Simulation summary

Formula  Symmetry  Theory  Energy above the hull (EAH) [meV/atom]  ρ [g/cm³]
CaCuMg14O16  Pmmm  r2SCAN+U  44  3.77